DFT results

Within RPBE, CoSi₂(111) (Si-terminated)/WC-type TaN(0001) (N-terminated) CSL interface with Ta in place of Co (1 solute per 0.86 nm², 7:12 surface unit cell match, twist angle 10.9°, TaN strain -2.2% and -2.2%) (remark: the same calculation in r2SCAN missed its lab check; an idealized interface, with no sites tried inside the TaN; may depend strongly on the coverage; a lower structure may exist; the clean interface may be only metastable; the conductor would break within itself first; the fracture surfaces are metastable) is found to have a Rice-Wang change in cleavage work per impurity atom (negative when embrittling), impurity left on the CoSi₂ side of the cleaved interface of 2.28 eV. the aqueous [Pd(HSO₄)(H₂O)₃]⁺ ion (square planar, singlet, ligand bound by 1 sulfuryl O, protonated at sulfuryl O; ligand, in any protonation state: sulfate) was studied in ωB97M-V/SMD//B3LYP-D4 with no outer waters, where its HOMO eigenvalue equals -10.830 eV, its E_LUMO (possibly a diffuse state) equals -1.076 eV, its Gibbs energy of solvation in a continuum solvent equals -416.9 kJ/mol and its μ (center-of-mass origin) equals 18.80 D. An O atom (of a hydroxyl; neighbours In at 2.20 Å (which has 4 O), Zn at 2.30 Å (5 O), In at 2.37 Å (6 O); H at 0.976 Å; 0.98 Å from the defect) at interstitial H (charge -1; as a hydroxyl; nearest metals Ga at 2.7 Å, Zn at 2.7 Å, In at 2.8 Å, In at 3.0 Å and In at 3.2 Å) in amorphous 10:1:1 indium-gallium-zinc oxide was studied in HSE06 ΔSCF on r2SCAN geometries (remark: a learned potential made the glass; it may ionize in a larger cell; metals trap two of the electrons, and in HSE06 such forms are almost never as stable as charge +1; includes a lasting rearrangement of the glass; without the cell's charged background, about 0.2 eV higher per unit of positive charge), where its O 1s chemical shift in binding energy, referenced to the average of all O sites in the defect-free film equals 0.89 eV. Within r2SCAN meta-GGA, an O atom (bonded to 3 In and 1 Ga; 3.49 Å from the defect) at interstitial H (charge -1; as H on metal; nearest metals In at 1.8 Å, In at 1.8 Å, Ga at 3.0 Å, Ga at 3.1 Å and In at 3.3 Å) in a-In-Ga-O (cation ratio In:Ga = 2:1) (remark: not checked against measurements; a learned potential made the glass; usually not the lowest form at this charge; without the cell's charged background, about 0.2 eV higher per unit of positive charge; with the core hole its sign may differ) is found to have an initial-state chemical shift of the O 1s binding energy from its mean in the defect-free film of 0.63 eV and an initial-state contribution to the O 1s binding energy shift, referenced to the same atom with no defect present of 0.10 eV. the cyclo-CH(SiCl₃)CHCHCHCH adsorption structure on Ti₅Si₃(0001) with Si/Ti surface termination was studied in r2SCAN+rVV10//rev-vdW-DF2 (remark: the same calculation in rev-vdW-DF2 missed its lab check; run without spin, with rev-vdW-DF2's change with spin added; the program warned about an electronic state), where its adsorption energy ΔE_ads (exothermic negative) equals -2.38 eV and its E_f (vs. HCl(g), SiH₄(g), CH₄(g), H₂(g)) equals 1.70 eV. A C atom (bonded to 2 C and N) of intact adsorbed aniline on clean Si(111)-(2×2) adatom–rest-atom surface (adsorption density 0.65 nm⁻²) was studied in PBEsol ΔSCF on r2SCAN+rVV10 geometries (remark: not checked against measurements; the real surface's full reconstruction is left out), where its ΔEB(C 1s) relative to C bound to N and 2 C in aniline(g) equals -1.25 eV. Within r2SCAN ΔSCF on r2SCAN+rVV10 geometries, an O atom (bonded to O and Ga of the surface; accepting an H bond from O) of reacted atomic O (turned into HO2 (with OH from the slab, on Ga)) on OH-terminated β-Ga₂O₃(010) with 5.8 terminal and 5.8 bridging hydroxyls per nm² (adsorption density 0.73 nm⁻²) (remark: not checked against measurements; other products may be lower; less sure, as electrons probably drifted into a level that the hole pulls down) is found to have an O 1s CLS relative to O coordinated to 2 H in an isolated H₂O molecule of -2.48 eV and a final-state contribution to the O 1s core-level shift relative to O bonded to 2 H in gas-phase H₂O of -3.39 eV. The complex formed by P on the Si site and a C vacancy in 4H-carborundum (Si at the h site, C at the k site, total moment 0 μB for q = +3 and 1 μB for q = +2, metastable geometry for q = +2) was studied in HISS (remark: the pair isn't bound at some charges), where its generalised configuration coordinate offset ΔQ between the +3 and +2 charge states equals 2.03 amu^½ Å and its peak atomic displacement for the +3/+2 charge-state pair equals 0.22 Å. Ce on Al's site in rhombohedral LaAlO3 [R-3c] (with the pure elements as reservoirs) was studied in HSE06 hybrid DFT (remark: a hybrid suits this metal reservoir poorly; not checked against measurements), where its formation energy for EF in the middle of the band gap equals 1.98 eV, its lowest-formation-energy charge state at midgap equals 1 e, its ΔEf(q = +1) with the Fermi energy at the VBM equals -0.76 eV and its ΔEf(q = 0) with the Fermi energy at the VBM equals 3.42 eV. An O atom (bonded to C and Hf) of intact adsorbed Hf(OiPr)4 on bare Mo(110) surface (adsorption density 0.65 nm⁻²) was studied in r2SCAN ΔSCF on r2SCAN+rVV10 geometries (remark: its lab check passed, but had no case like this; a charge-transfer final state, so the main line may lie higher), where its binding energy of the O 1s photoemission line (zero at the Fermi level, calibrated using one measured line) equals 531.36 eV. Within detailed balance with unit sticking on optB88-vdW//rev-vdW-DF2, adsorbed CH₃CH(CH₃)NCCH₂ on Ni–Si-terminated NiSi(010) (lattice constants ordered b < a < c) (remark: the same calculation in rev-vdW-DF2 missed its lab check on binding energies) is found to have a log10(kd/s⁻¹) for desorption at 200 °C of -10.8, a log10(kd/s⁻¹) for desorption at 300 °C of -5.6 and a log10(kd/s⁻¹) for desorption at 400 °C of -1.9. An O atom (bonded to 3 In; 3.62 Å from the defect) at two interstitial H from a split H2 (charge 0; as one H on metal and a hydroxyl; the metals nearest to either H are In at 1.8 Å, Zn at 2.3 Å, Zn at 2.4 Å, In at 2.8 Å and In at 2.8 Å) in a-In-Zn-O (cation ratio In:Zn = 5:1) was studied in r2SCAN meta-GGA (remark: not checked against measurements; a learned potential made the glass; with the core hole its sign may differ), where its initial-state chemical shift of the O 1s binding energy from its mean in the defect-free film equals -0.17 eV and its initial-state contribution to the O 1s binding energy shift, referenced to the same atom with no defect present equals 0.08 eV.